According to PET-OMat-S (machine-learned potential), K4CuCrS4 [#23] (+1% biaxial strain parallel to (001)) has a volume of 27 Å³ per atom.